Mn2SiGe (P21)
functional: HSE06
remark: doubtful: it includes the strain energy of another functional's geometry
energy of mixing from MnSi and MnGe in the P213 structure: 50.39 meV/atom